Calculated properties

According to RPA@r2SCAN, TaRu2Si (P4/mmm) has a formation energy per atom of -0.50 eV atom⁻¹.
According to v2-sregTM, SnCSi (P3m1) has an electronic DOS in a window of about ±0.2 eV centered on the Fermi energy of 0.333 states/eV per atom.